AgBiTe (C2/m) was studied in r²SCAN+rVV10, where its volumetric mass density equals 8.31 g/cm3, its formation energy with respect to competing phases equals 101 meV atom⁻¹, its cohesive energy equals 2.79 eV atom⁻¹ and its density of states at the Fermi level equals 0.19 per eV per atom.

Within r²SCAN+rVV10, Ba2GeSe4 (Pnma, no. 62) is found to have a volumetric mass density of 5.17 g/cm3, a formation energy with respect to competing phases of 30 meV atom⁻¹ and a cohesive energy of 4.33 eV atom⁻¹.

Within GGA-PBEsol, Ni5S8 (F-43m, no. 216) is found to have a volumetric mass density of 4.56 g/cm3, a formation energy with respect to competing phases of 38 meV atom⁻¹ and a density of states at the Fermi level of 0.46 per eV per atom.

TiTeSe (P3m1, no. 156) was studied in r²SCAN+D4, where its volumetric mass density equals 5.61 g/cm3, its formation energy with respect to competing phases equals -8 meV atom⁻¹ and its density of states at the Fermi level equals 0.33 per eV per atom. When TiTeSe (CdI2 type, P-3m1) is measured, the density is 5.79 g/cm³ (X-ray diffraction).